{"formula": "zinc-blende cadmium(II) telluride", "sg": "F-43m", "case": "nearest-neighbor v_Te–v_Te pair, charge +2, atom: Te with 4 Cd at 2.78 to 2.92 Å, 4.6 Å from the defect", "xc": "r2SCAN", "Te Bader charge q (ground state) [e]": -0.59, "defect-induced change in the Bader charge on tellurium [e]": 0.01}